1. AlN(0001) slab with its topmost Al atoms present as 75% Al–OH and 25% Al–H2O, band of the Al-O stretch of OH2 bonded to Al (mixed with the motion of the slab's own bonds; 3 modes per cell), 1.0 nm² supercell: r²SCAN+rVV10 (remark: the slab has an unscreened polarization field; noisy force constants) interatomic force constant along the bond axis, from the Cartesian Hessian 9.5 eV/Å², relative weight of the specified vibration in the band 62 %
2. a-InGaZnO4 (6.9 OH/nm²), band of the Ga-O stretch of OH bonded to Ga (one mode per cell) at the reacting site after the step O-AlCl2* + H2O → O-AlCl(OH)* + HCl (earlier: AlCl3 monomer binds at O-H and loses Cl as HCl), 1.2 nm² supercell: r²SCAN+rVV10 (remark: one small patch, and a learned potential made the glass; noisy force constants; the product may have lower forms) interatomic force constant along the bond axis, from the Cartesian Hessian 15.8 eV/Å²